DFT results

compound & space group & system & experiment & method & calculated VBM–CBM gap [eV] \\
\hline
Cd₇Se₅Te₂ & R3̄m, No. 166 & - & - & r²SCAN & 0.0 \\
Sr2IrPdN2 & Pmmm & - & - & r²SCAN & 0.0 \\
ZrNiCuSi2 & I-4m2 & - & - & HSE06 & 0.0 \\
orthorhombic platinum silicide & - & - & band gap = 0 eV (B31, a metal, no gap) & HSE06 & 0.0 \\
La₂YSc & Pmmm, No. 47 & - & - & rev-vdW-DF2 & 0.0 \\
tungsten mononitride & P6₃mc, No. 186 & - & - & r2SCAN+SOC & 0.0 \\
Pb₅C₄Ge & I4̄m2, No. 119 & - & - & OFR2 & 0.0 \\
Ba4N2HBr & R-3m & -1.5% biaxial strain in the (0001) plane & - & r2SCANh+SOC & 1.9 \\
ordered Cd₀.₅Hg₀.₅S & I4̄2d, No. 122 & +1.5% (100) biaxial strain, out-of-plane dimension fixed & - & HSE06 & 1.1 \\
Y₂Sc₂InN₅ & R3m, No. 160 & - & - & HISS & 2.1 \\
ordered VGe₀.₅Si₁.₅ & Amm2, No. 38 & in the W₂GeSi₃ lattice & - & LDA & 0.0 \\
Sn₆SiO₈ & F4̄3m, No. 216 & - & - & HSE06 & 2.2 \\